We ran LAK on r2SCAN geometries on heavily Se-doped GaN (P6₃mc) at a doping level of 6.1×10²⁰ cm⁻³ (1.39% of N replaced) (periodic charge-neutral doping, pristine r2SCAN lattice constants, SOC not included) (remark: the same calculation in HSE06 missed its lab check) and found that its rigid-band blue shift of the absorption edge of the undoped host at the same electron density is 1.049 eV, its m*e,opt of the undoped host in the RBA at matched carrier density is 0.373 m0 and its unscreened ħω_p (undoped host, rigid bands, same electron concentration) is 1.50 eV.
When Si-doped GaAs (F-43m, 8.1×10²⁰ cm⁻³, 3.7% of Ga sites substituted) (periodic charge-neutral doping, pristine r2SCAN lattice constants, SOC not included) is calculated with LAK on r2SCAN geometries (remark: the same calculation in HSE06 missed its lab check), the rigid-band blue shift of the absorption edge of the undoped host at the same electron density is 0.661 eV, the m*e,opt of the undoped host in the RBA at matched carrier density is 0.217 m0 and the unscreened ħω_p (undoped host, rigid bands, same electron concentration) is 2.27 eV.
We ran LAK on r2SCAN geometries on Ge (Fd-3m) with In on 3.12% of the Ge sites (1.4×10²¹ cm⁻³) (periodic array of neutral dopants, at the undoped r2SCAN lattice, no spin-orbit coupling, conduction band edge taken at L) (remark: the same calculation in HSE06 missed its lab check) and found that its Burstein–Moss shift ΔEBM (undoped host, rigid bands, same hole concentration) is 0.877 eV, its optical effective mass m*_opt (undoped host, rigid bands, same hole concentration) is 0.327 m0 and its unscreened intraband plasma energy ħω_p of the dopant-free host with the Fermi level rigidly shifted to the same hole density is 2.40 eV.
When thallium-doped germanium (Fd-3m) with a substitutional dopant concentration of 3.4×10²⁰ cm⁻³ (0.781 at.%) (neutral dopants on a regular lattice, r2SCAN cell of the dopant-free crystal, SOC off, L valley used for the CBM) is calculated with r²SCAN (remark: the same calculation in HSE06 missed its lab check), the blue shift of the absorption edge is 0.334 eV, the hole Drude effective mass is 0.277 m0 and the unscreened plasma frequency is 1.30 eV.
When β-Ga2O3 (C2/m) with W on 2.5% of the Ga sites (9.5×10²⁰ cm⁻³) (periodic array of neutral dopants, site beside 6 O, at the undoped r2SCAN lattice, no spin-orbit coupling) is calculated with LAK on r2SCAN geometries (remark: the same calculation in HSE06 missed its lab check; dopant states pin the Fermi level, so the carrier count is an estimate), the rigid-band blue shift of the absorption edge of the undoped host at the same electron density is 0.150 eV, the m*e,opt of the undoped host in the RBA at matched carrier density is 0.290 m0 and the unscreened ħω_p (undoped host, rigid bands, same electron concentration) is 0.425 eV.
When crystalline InP (F-43m) containing 6.25 Sn_In impurities per hundred In sites (1.2×10²¹ cm⁻³) (ordered neutral dopants, r2SCAN+rVV10 lattice parameters of the pristine host, spin-orbit coupling neglected) is calculated with r²SCAN (remark: the same calculation in HSE06 missed its lab check; the sampled k-points may miss some valleys), the optical bandgap increase of the undoped host with as many excess electrons in a homogeneous neutralizing background is 1.107 eV, the optical effective mass m*_opt of the dopant-free host with as many extra electrons and a uniform neutralizing background is 0.300 m0 and the unscreened plasma energy Ep of the undoped host with an equal conduction-electron density on a uniform positive background is 2.37 eV.